Calculations on Y$_2$TaNbO$_8$ (space group P2) with mBJ yield a calculated lowest direct bandgap of 4.530 eV.

With LDA, we obtain for Rb$_2$MgHgF$_6$ (space group Fm$\bar{3}$m) a calculated lowest direct bandgap of 2.924 eV.

Calculations on ZnInPS (space group R3m) with HSE06 yield a calculated lowest direct bandgap of 1.701 eV and a reciprocal of the direction-averaged inverse hole effective mass of 0.261 m_e.

Calculations on Cu$_2$CdHfSe$_4$ (space group I$\bar{4}$2m) (+1% uniaxial strain parallel to [001]) with DD-RSH-CAM yield a calculated lowest direct bandgap of 2.460 eV.

Calculations on H-type lanthanum disilicate (space group P$\bar{1}$) (uniaxial ε_[010] = +1.5%, ε$_⊥$ = 0) with DD-RSH-CAM yield a calculated lowest direct bandgap of 8.545 eV.

With HISS, we obtain for C$_2$N$_2$S$_2$Se (space group Pnma) ((001) biaxial strain, ε = +3.6%) a calculated lowest direct bandgap of 3.895 eV and a reciprocal of the direction-averaged inverse hole effective mass of 2.312 m_e.

With r²SCAN0, we obtain for Sr3Mg2Li2As4 (space group P-3m1) a calculated lowest direct bandgap of 2.997 eV.

With HSE12, we obtain for Sn$_2$HfPbO$_6$ (space group R3) a calculated lowest direct bandgap of 2.143 eV.

Calculations on Bi$_3$S$_3$O$_2$ (space group I4/mmm) (pressure: 3 GPa) with LDA yield a calculated lowest direct bandgap of 0.169 eV.

With HSE06, we obtain for RhC$_6$N$_6$H$_3$ (space group P$\bar{3}$1m) ((0001) biaxial strain, ε = -1.2%) a calculated lowest direct bandgap of 7.123 eV, a reciprocal of the direction-averaged inverse hole effective mass of 2.658 m_e, a ΔE vs. the undeformed cell of 0.253 meV/atom and a mean in-plane stress (negative in compression) of -0.240 GPa.

With HSE06, we obtain for PdIn$_2$Br$_4$Cl$_2$ (space group I4/mmm) (uniaxial ε_[001] = -1.5%, ε$_⊥$ = 0) a calculated lowest direct bandgap of 0.954 eV.

With HSE06, we obtain for Al$_2$SSe$_2$ (space group Cc) a calculated lowest direct bandgap of 3.695 eV and a reciprocal of the direction-averaged inverse hole effective mass of 0.781 m_e.